{"compound": "clean GaAs(110)", "system": "reaction Ga(CH3)3(g) → Ga(CH3)2* + CH3* (dissociative adsorption; Ga(CH3)2 goes to the As atom and CH3 to the Ga atom) at two top atoms that surface each other across a trough (bare Ga and bare As), 1.35 nm² cell", "method": "r2SCAN+rVV10", "product-state bond length of the newly formed Ga–As bond [angstrom]": 2.49, "product-state bond length of the newly formed C–Ga bond [angstrom]": 2.02}